formula	symmetry	functional	result
SrPb2Sb2	R-3m	HSE06	calculated least direct gap 0.12 eV; calculated band gap with spin-orbit coupling 0.16 eV; calculated least direct gap with spin-orbit coupling 0.20 eV
Tc2N	P6_3/mmc	r2SCAN	reflectance (450 nm) 60 %; reflectance (550 nm) 56 %; reflectance (633 nm) 55 %; reflectance (650 nm) 55 %